Computed values

## Mg3Pd4Au in Cmmm
r2SCAN, with independent particles results
film's extinction coefficient k at 193 nm: 1.33
film's refractive index n at 193 nm: 1.19
thickness for an optical density of 3 at 193 nm: 84 nm

## Y12Cu5In in #71
r2SCAN, with independent particles results
film's extinction coefficient k at 193 nm: 1.49
film's refractive index n at 193 nm: 1.10
thickness for an optical density of 3 at 193 nm: 75 nm

## Zr3CBi in #63
r2SCAN, with independent particles results
film's extinction coefficient k at 193 nm: 2.38
film's refractive index n at 193 nm: 1.86
thickness for an optical density of 3 at 193 nm: 44 nm

## NdCoAl4 in #51
r2SCAN, with independent particles results
film's extinction coefficient k at 193 nm: 2.39
film's refractive index n at 193 nm: 1.11
thickness for an optical density of 3 at 193 nm: 47 nm